First-principles data

1. ordered WSSe₀.₅Te₀.₅ (Cm, #8): MS-B86bl directional harmonic mean hole mass ⟨1/mh*⟩⁻¹ 1.000 m_0
2. SnAu₂F₈ (P-1, #2), atomically thin sheet, 1L: rVV10 (remark: doubtful) directional harmonic mean hole mass ⟨1/mh*⟩⁻¹ 6.909 m_0
3. In3AlSbAs3 (Amm2): LAK directional harmonic mean hole mass ⟨1/mh*⟩⁻¹ 0.133 m_0
4. BaHfS₃ (R-3c, #167): r2SCAN+SOC directional harmonic mean hole mass ⟨1/mh*⟩⁻¹ 0.356 m_0
5. IrPTe (P213): TPSS directional harmonic mean hole mass ⟨1/mh*⟩⁻¹ 0.328 m_0
6. ZnGeP₂ (C2, #5): GLLB-SC directional harmonic mean hole mass ⟨1/mh*⟩⁻¹ 0.190 m_0 [expt.: ZnGeP2 (I-42d): hole mass = 0.5 m_e (260 to 430 K, transport)]
7. In₂ZrCl₆ (C2/m, #12): GGA-PBEsol (remark: doubtful) directional harmonic mean hole mass ⟨1/mh*⟩⁻¹ 0.901 m_0
8. ordered In₀.₄Ga₀.₆As₀.₈Sb₀.₂ (Imm2, #44): r²SCAN (remark: doubtful: the gap is so narrow that the bands may be inverted) directional harmonic mean hole mass ⟨1/mh*⟩⁻¹ 0.054 m_0